Formula, Case, Functional, Maximum attractive force on the departing F atom [eV/Å], F height change z − z0 at the peak restoring force [Å], Emission angle with respect to the normal at the moment the fluorine escapes the surface [°], Lateral KE of the ejected F as it comes clear [eV], E_kin of the slab at the instant the ejected F clears the surface [eV], Δr_max of the slab atoms as the ejected F comes clear [Å]
bare buckled-dimer Ge(100)-p(2×2) + F (12.5 nm⁻²), "recoil ejection of F from the surface, kick along the outward normal to the F atom, which has 1 F-Ge bond to the surface and is outermost, 1.28 nm² cell at 0 K, one trajectory after a recoil of 5.395 eV", r2SCAN molecular dynamics, 4.09, 0.36, 1, 0.00, 0.28, 0.44
2D MoS2 (one layer) with added F at 1.4 nm⁻², "recoil ejection of F from the surface, kick along the outward normal to the F atom, which has 1 F-S bond to the surface and is outermost, 1.40 nm² cell at 0 K, one trajectory after a recoil of 2.715 eV", r2SCAN molecular dynamics, 1.77, 0.60, 6, 0.01, 0.32, 0.60